Calculated properties

Formula & Space group & Case & Method & Remark & Result \\
\hline
ordered In$_{0.5}$Ga$_{0.5}$As & Pmm2 & Bi-on-As substitution (next to 3 Ga and 1 In), 1 in 12 & SevenNet-l3i5 (machine-learned potential) & - & substitution energy E$_{sub}$ 0.89 eV \\
Li8Pb3 & C2/m & (110) surface, 12.1 Å film & r2SCAN meta-GGA & - & DOS within ~0.2 eV of E$_F$ 0.247 states/eV per atom \\
Pd6SnSb2 & P-62m & neutral Sb-on-Pd antisite (12-fold site), 27-atom cell, from the pure elements & DFT-LDA & doubtful: it includes the strain energy of another functional's geometry & formation energy E$_f$ 2.08 eV \\
half-Heusler TiCoAs & F-43m & - & HSE06 hybrid DFT & - & bulk modulus K 190 GPa \\
Hf$_2$TiSnS$_8$ & C2/m & - & rVV10 & - & softest optical mode frequency at q = 0 (negative if unstable) -57.51 1/cm \\
Hf$_3$TiZr$_8$N$_4$ & C2/m & - & r2SCAN meta-GGA & - & enthalpy of formation -1.05 eV per atom \\
TiPt4Se8Te2 & P3m1 & neutral Cu interstitial, 45-atom cell & rVV10 & - & DOS within ~0.4 eV of E$_F$ 0.424 states/eV per atom; spin polarization P close to the Fermi level 12.96 %; total spin moment m$_s$ of the cell 1.024 μB; highest spin moment of any atom 0.324 μB \\
Zr2Co2Sn & P4/mbm & (100) surface, 10.6 Å film & HSE06 hybrid DFT & - & work function φ 3.26 eV \\
Ir$_3$B$_2$ & Fdd2 & neutral vacant Ir site (site 1 of 2), 30-atom cell & rev-vdW-DF2 & - & DOS within ~0.4 eV of E$_F$ 0.542 states/eV per atom \\
NaCuZrTe$_3$ & Pnma & (001)-oriented surface, 16.3 Å film & r2SCAN meta-GGA & - & surface energy per unit area 0.29 J/m2 \\
Mg$_3$S$_2$Se & Cc & neutral vacant Mg site (site 3 of 3), 48-atom cell & BEEF-vdW & - & computed largest energy gap near the Fermi level 2.652 eV; computed HOMO-LUMO gap 0.041 eV \\
TiMnGaC & P63mc & neutral Ga interstitial, 32-atom cell & DFT-LDA & doubtful & total spin moment m$_s$ of the cell 8.484 μB \\
NbNi$_3$ & - & (001) film, about 14 Å thick, with Sb for the outermost Nb & DFT (PBEsol) & - & DOS within ~0.2 eV of E$_F$ 0.656 states/eV per atom \\
SnGeIn$_4$Se$_8$ & R3m & - & r2SCAN+D3(BJ)-ATM+SOC & - & DOS within ~0.4 eV of E$_F$ 0.226 states/eV per atom \\
Y$_4$SnTe$_4$ & C2/m & - & r2SCAN meta-GGA & - & DOS within ~0.4 eV of E$_F$ 0.102 states/eV per atom \\
Sc5Bi4Te & I4/m & - & MACE-MPA-0 (machine-learned potential) & - & C44 27.62 GPa; isotropic Poisson ratio (VRH) 0.245; v$_L$ (polycrystal) 3.857 km s⁻¹; transverse sound velocity v$_t$ of the polycrystalline aggregate 2.243 km s⁻¹; θ$_D$^el 246.9 K \\